First-principles data

wurtzite H4NF, neutral H vacancy (VH) (site 2 of 2), 36-atom cell; PBE (remark: doubtful: the cell isn't fully relaxed); total spin moment m_s of the cell 1.001 μ_B; largest atomic spin magnetic moment 0.646 μ_B
cobalt (Co) [Fm-3m], (111)-oriented surface, 16.0 Å film; PW91; N(E) within ~0.2 eV of E_F 1.005 states/eV per atom; degree of spin polarisation around E_F -69.23 %; largest atomic spin magnetic moment 1.734 μ_B
FeOCl-type zirconium nitride iodide; PBE+D3(BJ); calculated band-gap energy 1.25 eV
ordered Al1.5Ga0.5O3 [R3], Cd at the Ga position (CdGa), 1 in 4; PBEsol; unit-cell edge length a 4.869 Å; c 13.20 Å; ⟨d⟩ from the doped site to its 6 NNs 2.181 Å; per-atom volume change ΔV/V_0 2.180 %
TiRuO4 [Cmmm]; r2SCAN+rVV10; net magnetization 0.33 μB per atom
CdZnSeTe [R3m], (11-20)-oriented surface, 4.3 Å film; PBEsol; ionization energy 5.56 eV
SnGe2CSi8 [C2]; TPSS (remark: doubtful: it includes the strain energy of another functional's geometry); E_f 0.19 eV atom⁻¹
Ir3Al [Pm-3m], neutral Al on the Ir site (AlIr), 32-atom cell; PBEsol; N(E) within ~0.4 eV of E_F 0.915 states/eV per atom